According to HSE06, a Pt-on-Mg substitution ($\mathrm{Pt_{Mg}}$) in rock-salt MgO (spin-polarized, total moment 1 μB at charge state -1 and 0 μB at charge state -2) (remark: the carrier changes its orbital on the way; one vibration describes it poorly; such barriers missed their lab check, and real ones can be far lower) has a ΔE$_b$ for electron capture, q = -1 (classical, from potential energy curves along the configuration coordinate) of 0.36 eV, a Marcus activation energy for electron capture by the defect in charge state -1 of 0.15 eV and an activation barrier for capture of a hole at charge -2, Marcus model of 1.26 eV. According to r2SCAN, an O atom (bonded to 2 In, 1 Ga and 1 Zn; 3.91 Å from the defect) at interstitial H (charge +1; as a hydroxyl; nearest metals In at 2.6 Å, Zn at 2.7 Å, In at 2.7 Å, Ga at 2.7 Å and In at 3.0 Å) in amorphous oxide with a metal composition of In:Ga:Zn = 2:1:2 (remark: not checked against measurements; a learned potential made the glass; without the cell's charged background, about 0.2 eV higher per unit of positive charge; with the core hole its sign may differ) has an O 1s binding energy shift in the initial-state approximation, relative to the O mean in the pristine film of -0.07 eV and an O 1s binding energy shift in the initial-state approximation, relative to the same atom without the defect of 0.12 eV. At the PBEsol level, interstitial Cl in α-quartz GeO2 (P3121) (in the lowest form on its migration path) (remark: not checked against measurements) shows a ΔV$_{rel}$ (q = +1, E$_F$ = E$_V$) of 18.0 Å³ and a defect relaxation volume in charge state +1 at E$_F$ = E$_{CBM}$ of 23.0 Å³. According to HSE06, the Ge–Sn complex ($\mathrm{Ge_{Si}}$–$\mathrm{Sn_{Si}}$) in alpha-quartz SiO$_2$ (charge -1, spin 1/2, about C1 symmetry, nucleus: O with 1 Si at 1.61 Å and 1 Ge at 1.75 Å, 3.33 Å from the atom with the most spin) (remark: a lower, rearranged state exists) has a ¹⁷O HFC principal value A$_{ii}$ (lowest in magnitude) of -33.1 MHz, a principal component of A(¹⁷O) with the second-largest magnitude of -33.5 MHz, a largest-magnitude principal value of the ¹⁷O hyperfine tensor of -39.0 MHz and a core-polarisation term of the isotropic ¹⁷O HFCC of 0.42 MHz. According to r²SCAN+rVV10, the CoSi$_2$(001)/Pca2_1-Hf$_{0.5}$Zr$_{0.5}$O$_2$(001)/CoSi$_2$(001) junction in short circuit with Si termination of both electrodes (8 cation planes thick, ordered alloy, fluorite-type CoSi2 strained to fit the film, abrupt single-domain model, polarization counted from cubic fluorite, with 1/2 O added for each outermost cation at its top interface, polarized away from the top interface) (remark: the same calculation in HSE06 missed its lab check; the electrode is strained by up to 5.1%) has an electron barrier Φ$_e$ at the interface with negative bound polarization charge of 2.57 eV, an electron barrier Φ$_e$ at the interface with positive bound polarization charge of 1.69 eV, a hole barrier height for polarization directed away from the interface of 2.02 eV and a hole injection barrier at the electrode to which the polarization points of 2.89 eV. According to transition-state theory with Eckart tunneling on ωB97M-V//ωB97X-D3(BJ), the gas-phase oxidative addition Ir(C2H4)Cp + CH4 → IrH(C2H4)(CH3)Cp (remark: this method missed its lab check on rates; overstated, as the saddle lies below the reactants; may be far slower at low pressure) has a log₁₀ of the second-order rate constant (cm³ molecule⁻¹ s⁻¹) in the infinite-pressure limit at 100 °C of -9.8, a log₁₀ of the second-order rate constant (cm³ molecule⁻¹ s⁻¹) in the infinite-pressure limit at 200 °C of -10.4, a log₁₀ of the second-order rate constant (cm³ molecule⁻¹ s⁻¹) in the infinite-pressure limit at 300 °C of -10.8 and a log₁₀ of the second-order rate constant (cm³ molecule⁻¹ s⁻¹) in the infinite-pressure limit at 400 °C of -11.1. According to harmonic transition-state theory on r²SCAN+rVV10//rev-vdW-DF2, the reaction AlCl3* → AlCl2* + Cl* on Al/Rh-terminated RhAl(110) precovered with 11.9 F per nm² (1.01 nm² cell) (remark: the same calculation in rev-vdW-DF2 missed its lab check on clean surfaces' barriers; the surface itself rearranges; the layer rearranges into a lower form than its reference; an adsorbed state may be short-lived; it may split as it lands; counts from the reactant's rearranged layer; may include a further rebuilding of the surface; may be too fast, as any rise to the separated fragments isn't counted) has a log10(k$_f$/s⁻¹) at 200 °C of 12.1, a log10(k$_f$/s⁻¹) at 300 °C of 12.2 and a log10(k$_f$/s⁻¹) at 400 °C of 12.3. At the optB88-vdW//rev-vdW-DF2 level, the reaction Mo(CH3)F5* → MoF5* + CH3* on Mo(111) (remark: the same calculation in rev-vdW-DF2 missed its lab check; a lower path, on which other bonds change too, may exist; only an estimate, as no saddle converged) shows an energy barrier for the surface reaction from the adsorbed initial state of 1.15 eV.